Calculated properties

DD-PBE0 on HSE06 geometries run on monoclinic ZrO₂ (P2₁/c), F substitutional on O paired with an Y substitutional on Zr (F_O–Y_Zr), charge +1, spin 1/2, on the O site with 3 Zr at a mean 2.09 Å, about C1 symmetry finished: net spin magnetization summed over all F sites = 0.00 electrons, net spin magnetization summed over all O sites = 1.04 electrons, net spin magnetization summed over all Y sites = 0.00 electrons, net spin magnetization summed over all Zr sites = -0.04 electrons
PBEsol on HSE06 geometries run on HfZrO₄ (Pc), F substitutional on O paired with a La substitutional on Hf (F_O–La_Hf), polar orthorhombic phase, Hf and Zr in alternate (001) planes, charge +1, spin 1/2, on the O site with 1 Hf and 2 Zr at a mean 2.11 Å, about C1 symmetry (remark: a lower, rearranged state exists) finished: net spin magnetization summed over all F sites = 0.00 electrons, net spin magnetization summed over all Hf sites = -0.01 electrons, net spin magnetization summed over all La sites = 0.04 electrons, net spin magnetization summed over all O sites = 0.98 electrons, net spin magnetization summed over all Zr sites = 0.00 electrons
PBEsol on HSE06 geometries run on sinoite (Si₂N₂O), F substitutional on O paired with a P substitutional on Si (F_O–P_Si), charge +1, spin 1/2, about C1 symmetry finished: net spin magnetization summed over all F sites = 0.00 electrons, net spin magnetization summed over all N sites = 0.40 electrons, net spin magnetization summed over all O sites = 0.07 electrons, net spin magnetization summed over all P sites = 0.50 electrons, net spin magnetization summed over all Si sites = 0.03 electrons
PBEsol on HSE06 geometries run on hexagonal La2O3 (P-3m1), F on O's site next to a vacancy of O, charge -2, spin 3/2, on the O site with 6 La at a mean 2.73 Å and the O site with 4 La at a mean 2.39 Å, about Cs symmetry (remark: the ground state is unsure) finished: net spin magnetization summed over all F sites = 0.06 electrons, net spin magnetization summed over all La sites = 1.97 electrons, net spin magnetization summed over all O sites = 0.96 electrons
HSE run on baddeleyite-type HfO₂, F substitutional on O paired with a Lu substitutional on Hf (F_O–Lu_Hf), charge +1, spin 1/2, on the O site with 3 Hf at a mean 2.08 Å, about C1 symmetry finished: net spin magnetization summed over all F sites = 0.00 electrons, net spin magnetization summed over all Hf sites = -0.04 electrons, net spin magnetization summed over all Lu sites = 0.00 electrons, net spin magnetization summed over all O sites = 1.03 electrons
r2SCAN on HSE06 geometries run on α-quartz GeO₂, F substitutional on O paired with an Y substitutional on Ge (F_O–Y_Ge), charge +1, spin 1/2, about C1 symmetry finished: net spin magnetization summed over all F sites = 0.00 electrons, net spin magnetization summed over all Ge sites = -0.01 electrons, net spin magnetization summed over all O sites = 1.02 electrons, net spin magnetization summed over all Y sites = -0.01 electrons